Computed values

According to DFT-r2SCAN, EuNiO3 in #62 has a formation energy of -2.2 eV per atom.
At the DFT-r2SCAN level, Ba2CeSnO6 in I4/m shows a formation energy of -3.0 eV per atom.
According to r2SCAN+rVV10, Ba3CeS7 in #44 has a formation energy of -2.0 eV per atom.
At the DFT-HSE06 level, Cs12Ag6F19 in #1 shows a formation energy of -2.2 eV per atom.